formula, symmetry, system, functional, remark, result
reaction Ir(CH2CHCHCH2)(Cp)* → Ir(Cp)* + CH2CHCHCH2* on Ir(211) precovered with 5.5 H per nm², -, 1.82 nm² cell, harmonic transition-state theory on RPBE//rev-vdW-DF2, "may be too fast, as any rise to the separated fragments isn't counted", log10 of the forward rate coefficient in s⁻¹ at 200 °C 11.4; log10 of the forward rate coefficient in s⁻¹ at 300 °C 11.7; log10 of the forward rate coefficient in s⁻¹ at 400 °C 12.0; log10 of the unblocked reaction probability per gas-surface encounter at 300 °C (no blocking by the layer) 0.0
one S adatom on a bare (001)-oriented surface of the tetragonal W2N polymorph with the β-Mo2N crystal structure, -, -, transition-state theory on RPBE with rev-vdW-DF2's prefactor, "the same calculation in r2SCAN+rVV10 missed its lab check on barriers; the surface is metastable, as it has a lower form", hopping rate per path in the second easiest direction at 25 °C 1.4e-12 s⁻¹; hopping rate per path in the second easiest direction at 100 °C 1.1e-07 s⁻¹; hopping rate per path in the second easiest direction at 250 °C 0.041 s⁻¹; hopping rate per path in the second easiest direction at 400 °C 51 s⁻¹
cubic aluminum arsenide, -, "complex formed by a missing aluminum atom and interstitial hydrogen (v_Al–H_i), charge -2, C3v symmetry, local vibrational mode: the highest of 2, mainly a stretch of As-H", r2SCAN meta-GGA, -, H→D isotope shift of the defect's harmonic vibrational frequency -625.6 cm⁻¹; harmonic isotopic frequency ratio ω_H/ω_D (D substituted for the H atom of the defect) 1.405
amorphous 1:2:1 indium-gallium-zinc oxide, -, "Ga atom (bonded to 5 O at 1.89 to 1.97 Å), defect-free, quenched sample 7", HSE06 on r2SCAN geometries, such values missed their lab check; a learned potential made the glass, NQCC C_Q for Ga-71 -10.0 MHz
bare β-Si3N4(0001), -, "band of the umbrella of CH3 bonded to Si (2 modes per cell) at the reacting site after the step SiMe3(NMe2) → SiMe3* + NMe2*, 1.5 nm² cell", DFT (PBEsol), such values missed their lab check in r2SCAN+rVV10; the product may have lower forms, intensity-weighted band center in the harmonic approximation 1215 cm⁻¹
molybdenum mononitride, "Pnma, no. 62", sodium replacing molybdenum (NaMo), r2SCAN meta-GGA, -, Bader charge on Na 0.81 e; Na magnetic moment 0 μB; Ω_rel 0.3 Å^3; closest Na-N contact 2.20 Å; closest Na-Mo contact 2.75 Å
4H-silicon carbide, -, "beryllium replacing silicon (BeSi), 4H polytype, charge -1, spin 1/2, on the hexagonal site of Si, about Cs symmetry, nucleus: C with 1 Be at 1.83 Å and 3 Si at 1.84 to 1.85 Å, 3.23 Å from the atom with the most spin", r2SCAN on HSE06 geometries, -, N↑ − N↓ in the atom's Voronoi cell 0.032 electrons
zinc-blende cadmium telluride, "F-43m, no. 216", chromium replacing cadmium (CrCd), HSE06 hybrid DFT, "spin-orbit coupling matters here, and is left out; less sure for a partly filled d or f shell; a charge may not be stable; this method missed its lab check", (1+/0) defect level above the top of the valence band 0.03 eV; (1+/0) defect level below the bottom of the conduction band 1.54 eV
zircon-type ZrSiO4, -, "lanthanum replacing zirconium (LaZr), net spin 2 μB at charge +1 and 1 μB at charge 0", DD-r2SCAN + one-dimensional multiphonon theory with HSE06 coupling, "the carrier changes its orbital on the way; from an extrapolated curve; near or past the s-wave limit, so it only shows fast capture; such values missed their lab check badly, and real capture can be far faster", "σ_p (direct multiphonon, 300 K, q = 0) 1.6e-14 cm²"
amorphous GaZnO_x (Ga/Zn = 1/5), -, metal with a share of the trapped electrons at an O vacancy holding one H (charge -1; with two electrons trapped on metals), LAK ΔSCF on r2SCAN geometries, "not checked against measurements; a learned potential made the glass; without the cell's charged background, about 0.2 eV higher per unit of positive charge; some sites may ionize in a larger cell; most sites are probably less stable than at charge +1", "average Ga 2p binding energy shift for 14 sites occupied by Ga, with respect to the Ga average in the defect-free film -0.53 eV; minimum Ga 2p core-level shift (CLS) across 14 Ga sites, referenced to the mean Ga binding energy in the defect-free film -0.89 eV; Ga 2p core-level shift (CLS) from the mean Ga 2p BE of the defect-free film, maximum across the 14 sites that are Ga -0.13 eV"
bare Ru(0001), -, "band of the twist of CH2 bonded to C and S (mixed with the rock of CH3 bonded to C; one mode per cell) at the reacting site after the step EtSH → SEt* + H* (EtSH dissociates at a bond to H), 1.0 nm² cell", rev-vdW-DF2, not checked against measurements; the product may have lower forms, "infrared intensity I_⊥ (per cell, field perpendicular to the surface plane) 0.1 km/mol"
aqueous-phase scission of the Si-N linkage of the cluster Si(NHSiH3)2(OH)-NHSiH3 (model for Si3N4) by AcOH, -, "3 further explicit waters, etchant at 1 mol/L, associative path", r2SCAN-D4/SMD//B3LYP-D4, this method missed its lab check, "complexation free energy at 25 °C (reactant complex minus separated reactants) 16.4 kJ mol⁻¹; activation free energy from the separated reactants to the first transition state (Si–O bond formation) at 25 °C 49.8 kJ mol⁻¹; ΔG(INT) vs. separated reactants (adduct, 25 °C) 19.7 kJ mol⁻¹; Gibbs energy at 25 °C of the second transition state, where the silicon–nitrogen bond breaks, referenced to infinitely separated reactants 36.5 kJ mol⁻¹; free energy of the product complex with respect to the isolated reactants at 25 °C -0.9 kJ mol⁻¹"
polar orthorhombic (Pca21) ZrO2 with Er on 6.25% of the cation sites and compensating vacancies on 1.56% of the O sites, -, "(001) film at 0% biaxial strain, one quasi-random Zr30Er2O63 cell, uniform polarization reversal through the tetragonal structure", DFT (PBEsol), not checked against measurements, "polarization switching barrier 31.4 meV per formula unit; reaction energy of polarization switching, E_final − E_initial, without dopant rearrangement 11.7 meV per formula unit; half the switched polarization along c 49.1 μC cm⁻²"
single Co adatom at a triangular-microfacet step edge (B step) on the (0001) face of Ti, -, -, transition-state theory on r2SCAN+rVV10 with PBEsol's prefactor, "this method missed its lab check on barriers; the prefactor is assumed, and may be tenfold off", step-edge diffusion hop rate per path along the lower side of the step at 25 °C 1.8e+09 s⁻¹; step-edge diffusion hop rate per path along the lower side of the step at 100 °C 7.9e+09 s⁻¹; step-edge diffusion hop rate per path along the lower side of the step at 250 °C 4.4e+10 s⁻¹; step-edge diffusion hop rate per path along the lower side of the step at 400 °C 1.1e+11 s⁻¹
N vacancy near the interface of Si3N4 on the polar faces of GaN, -, "2.2 Å into the amorphous Si3N4 from interface 2, the N face, (000-1), of GaN against Si3N4, at a site bonded to 3 Si", HSE06 hybrid DFT, one site in one model; a metastable level; a nearby site is lower; a lower state of another sort isn't counted; its rebonding leaves an atom further out short of a bond; not converged with the cell's size; this method missed its lab check, "ε(+3/+2) − E_VBM, GaN 1.72 eV; thermodynamic transition level (+3/+2), energy below the conduction band edge of GaN 1.49 eV; (+3/+2) charge transition level above the VBM of amorphous Si3N4 1.37 eV; trap level (+3/+2) below E_C of a-Si3N4 3.08 eV"
H at an interstitial site in amorphous In-Sn oxide (In:Sn = 5:1 at. ratio), -, "charge -1, as a hydroxyl whose O is bonded to In at 2.24 Å, Sn at 2.27 Å, In at 2.28 Å, with the next O 2.42 Å from H", r2SCAN meta-GGA, a learned potential made the glass; this method's wavenumbers just missed their lab check, ν_O-H (harmonic) 3710 cm⁻¹; d_O-H 0.968 Å; Bader charge on H 0.59 e
amorphous 1:1:4 indium-gallium-zinc oxide, -, "In atom (bonded to 4 O; to 5 O without the defect; 2.54 Å from the defect) at an O vacancy holding one H (charge +1; as H on metal; the missing O was bonded to 1 In, 1 Ga and 2 Zn; nearest metals Ga at 1.8 Å, Zn at 2.0 Å, In at 2.5 Å, Zn at 2.6 Å and Ga at 3.2 Å)", LAK on r2SCAN geometries, "such values missed their lab check, which had only other elements; a learned potential made the glass", C_Q(¹¹⁵In) 263 MHz
quartz-type germania, -, "complex formed by nitrogen replacing oxygen and phosphorus replacing germanium (NO–PGe), charge 0, atom: N with 1 P at 1.54 Å and 1 Ge at 1.76 Å, part of the defect", r2SCAN meta-GGA, -, ground-state Bader charge of N -1.88 e
gas-phase reaction PtF5I + HI → PtF4I2 + HF, -, -, transition-state theory with Eckart tunneling on PW6B95-D3(BJ)//ωB97X-D3(BJ), "the same calculation in ωB97M-V missed its lab check on rates; in ωB97M-V at 300 °C it's limited by collisions, so only an upper bound; a lower saddle may exist; one step's saddle wasn't found in DFT; overstated, as the saddle lies below the reactants; strong spin-orbit coupling is left out", log10 of the bimolecular rate constant in cm³/(molecule·s) at 100 °C (high-pressure limit) -9.7; log10 of the bimolecular rate constant in cm³/(molecule·s) at 200 °C (high-pressure limit) -9.6; log10 of the bimolecular rate constant in cm³/(molecule·s) at 300 °C (high-pressure limit) -9.6; log10 of the bimolecular rate constant in cm³/(molecule·s) at 400 °C (high-pressure limit) -9.5
Mn at the coincidence interface of Mo(110) with Ru(0001), -, "substituting on the most open Mo site, one solute atom per 1.05 nm², matched at 15:16 surface cells, rotated by 24.7°, Ru strained by 3% and 0.9%", r2SCAN meta-GGA, "not checked against measurements; an idealized interface, with no sites tried inside the Ru", E_seg relative to a substitutional site in bulk Mo (negative if bound) -0.22 eV
amorphous Ga2O3, -, "O atom (bonded to 2 Ga; 1.68 Å from the defect) at interstitial H (charge -1; as a hydroxyl; nearest metals Ga at 2.5 Å, Ga at 2.5 Å, Ga at 2.7 Å, Ga at 3.2 Å and Ga at 3.2 Å)", LAK on r2SCAN geometries, "such values missed their lab check; a learned potential made the glass; metals trap two of the electrons; the sign means little, as η is near 1", ¹⁷O C_Q -4.39 MHz
amorphous GaZnO_x (Ga/Zn = 2/1), -, "O atom (bonded to 2 Ga and 2 Zn; 3.49 Å from the defect) at an O vacancy holding two H (charge +2; as one H on metal and a hydroxyl; the missing O was bonded to 2 Ga and 2 Zn; nearest metals Ga at 1.7 Å, Ga at 2.3 Å, Zn at 2.4 Å, Zn at 2.5 Å and Ga at 3.5 Å)", LAK on r2SCAN geometries, such values missed their lab check; a learned potential made the glass, ¹⁷O C_Q 3.31 MHz
C on Si's site near the interface of nitrided SiO2 on the polar faces of 4H-SiC, -, "1.1 Å into the 4H-SiC from interface 2, the C face, (000-1), of 4H-SiC against nitrided SiO2, at a site bonded to 2 C + 2 N", TASK, one site in one model; includes a wider rearrangement of the stack; its rebonding leaves an atom further out short of a bond; not converged with the cell's size; the same calculation in HSE06 missed its lab check, effective correlation energy U for defect charge q = +1 -0.14 eV
titanium diboride, "P6/mmm, no. 191", "vacancy-mediated cadmium diffusion, on Ti's site, paired with a vacancy of Ti", r2SCAN meta-GGA, not checked against measurements; may not be converged with the cell's size, impurity–vacancy binding energy (positive if attractive) 0.06 eV
the transition state of the gas-phase protolysis V(N(CH3)2)4 + CH3OH → V(N(CH3)2)3(CH3O) + HN(CH3)2, -, doublet path, ωB97X-D3(BJ), -, r(H–N) for the bond being formed 1.37 Å; MBO(H···N) for the bond being formed 0.30
vacant O site near the interface of the HfO2/SiO2 stack on the (110) face of Si, -, "0.9 Å into the amorphous HfO2 from interface 2, the first interface of SiO2 with HfO2, total charge +1, reaction: H in the O vacancy → the vacancy + H on a nearby anion", r2SCAN meta-GGA, one path at one site in one model; the products have a lower arrangement; only H's modes are counted; not checked against measurements, "change in forward barrier height due to zero-point energy, for hydrogen -0.042 eV; zero-point energy contribution to the forward reaction barrier for deuterium -0.030 eV; ΔZPE‡_rev (H) -0.157 eV; zero-point shift of the backward barrier, ²H -0.111 eV; zero-point vibrational energy (ZPVE) correction to the energy of reaction, with H 0.115 eV; reaction-energy shift from zero-point motion for ²H 0.082 eV"
Fe(001)/P4mm-BaTiO3(001)/Fe(001) junction in short circuit, -, "16 cation planes thick, ending in TiO2 below and BaO above, bcc Fe strained to fit the film, abrupt single-domain model, polarized away from the top interface", PBEsol on r2SCAN+rVV10 geometries, "the same calculation in HSE06 missed its lab check; carriers spilled into the film in r2SCAN+rVV10, so barriers and fields reflect a pinned band edge, not the interface", Φ_n (P pointing away from the interface) -0.15 eV; electron Schottky barrier height with polarization pointing toward the interface -0.15 eV; hole Schottky barrier height with polarization pointing away from the interface 1.98 eV; p-type SBH (polarization into the interface) 1.98 eV
CO* → C* + O* over Si-terminated TaSi2(10-12) bearing 15.7 Si adatoms/nm², -, 1.53 nm² cell, RPBE//rev-vdW-DF2, an adsorbed state may be short-lived; the layer has a lower arrangement that the search missed; the saddle has no imaginary mode on a rigid slab; the surface itself rearranges; the layer is metastable, activation energy from the adsorbed reactant 1.02 eV
O at the Σ5 (210)[001] symmetric tilt grain boundary in fcc Al, -, "interstitial, 2.8 solute atoms per nm²", PBEsol + Landauer transport, the same calculation in r2SCAN missed its lab check on pure metals' clean boundaries; may not be converged, change in specific resistance relative to the clean grain boundary 0.14 fΩ m²; ASR (area-specific resistance) 0.526 fΩ m²; average reflection probability R 44.0 %; specific Landauer conductance (per unit area) 0.8360 ×10¹⁵ S/m²
gaseous HfCp2Me, -, name: bis(cyclopentadienyl)(methyl)hafnium, binary-encounter-Bethe (BEB) theory on G0W0 levels//ωB97X-D3(BJ), not checked against measurements, maximum total electron-impact ionization cross section 33.8 Å²; E(σ_max) for electron-impact ionization 68 eV
Al-site Zn near the a-Al2O3/a-In3GaZn2O8 interface, -, "1.3 Å into the amorphous Al2O3 from interface 1, at a site bonded to 4 O", HISS, one site in one model; shallow levels aren't counted; includes a wider rearrangement of the stack, thermodynamically stable charge state with E_F at the valence band maximum of amorphous In3GaZn2O8 1 e; equilibrium charge state at E_F = E_C in a-In3GaZn2O8 -1 e
amorphous GaZnO_x (Ga/Zn = 5/1), -, "Ga atom (bonded to 5 O; 3.68 Å from the defect) at an O vacancy holding one H (charge +1; as H on metal; the missing O was bonded to 3 Ga and 1 Zn; nearest metals Ga at 1.7 Å, Ga at 2.1 Å, Ga at 2.3 Å, Zn at 2.8 Å and Ga at 3.5 Å)", r2SCAN meta-GGA, such values missed their lab check; a learned potential made the glass, NQCC C_Q for Ga-71 13.9 MHz; asymmetry parameter of the nuclear quadrupole interaction 0.41